We ran PET-OMat-S (machine-learned potential) on a W_Mo⁰ center in WMoGeSi3 (space group Amm2, #38) (36-atom cell, μ_i = μ_i(pure element)) and found that its formation energy is 0.5 eV.

We ran optB88-vdW on a Hf_Zr⁰ center in ordered Hf0.2Zr0.8O2 (space group I4/m, #87) (45-atom cell, μ_i = μ_i(pure element)) (remark: doubtful: it includes the strain energy of another functional's geometry) and found that its formation energy is -0.2 eV.

When a v_Nb⁰ center in half-Heusler niobium iron antimonide (24-atom cell, μ_i = μ_i(pure element)) is calculated with r²SCAN, the formation energy is 2.8 eV.

When a v_Hf⁰ center in Hf4Co7Ge6 (space group Im-3m, #229) (34-atom cell, μ_i = μ_i(pure element)) is calculated with AM05 (remark: doubtful: it includes the strain energy of another functional's geometry), the formation energy is 3.4 eV.

We ran MACE-MPA-0 (machine-learned potential) on a Li_i⁰ center in open-framework silicon (Si24) (36-atom cell, μ_i = μ_i(pure element)) and found that its formation energy is -0.4 eV.

We ran PBE on a v_Ge⁰ center (next to 1 Ge and 3 Sn) in ordered Sn0.25Ge0.75 (space group P6_3mc, #186) (Sn-rich limit, 32-atom supercell) (remark: doubtful: it includes the strain energy of another functional's geometry) and found that its formation energy is 0.8 eV.

When a neutral O vacancy in Si2N2O (space group Cmc21) (40-atom cell, from the pure elements) is calculated with PBE+D3(BJ) (remark: doubtful: it includes the strain energy of another functional's geometry), the formation energy is 5.4 eV.

We ran AM05 on a H_i⁰ center in rutile hafnia (O-rich limit, 24-atom supercell) (remark: doubtful: it includes the strain energy of another functional's geometry) and found that its formation energy is 2.5 eV.

We ran LDA on a S_i⁰ center in sodium yttrium sulfide (space group R-3m, #166) (28-atom cell, μ_i = μ_i(pure element)) (remark: doubtful: it includes the strain energy of another functional's geometry) and found that its formation energy is 0.9 eV.

We ran r²SCAN on a v_Zn⁰ center in zinc telluride (space group F-43m, #216) (Zn-rich limit, 32-atom supercell) (remark: doubtful: it includes the strain energy of another functional's geometry) and found that its formation energy is 2.8 eV.

When a v_Ti⁰ center in Ti2WMoAl12 (space group I4/mmm, #139) (32-atom cell, μ_i = μ_i(pure element)) is calculated with MACE-MPA-0 (machine-learned potential), the formation energy is 2.7 eV.

We ran MACE-MPA-0 (machine-learned potential) on a v_Mg⁰ center in MgCdZn2O4 (space group P3m1, #156) (32-atom cell, μ_i = μ_i(pure element)) and found that its formation energy is 7.1 eV.